Simulation summary

the aqueous oxidation of the Si-H bond of Si(GeH3)F2-H (a cluster model of SiGe) by HO2⁻, 3 further explicit waters, etchant at 1 mol/L, multistep oxidation by r²SCAN-D4/SMD//B3LYP-D4 (remark: this method missed its lab check; the change with temperature is unreliable) => log10 of the Eyring rate per bond in s⁻¹ (80 °C, 1 mol/L of etchant) 7.5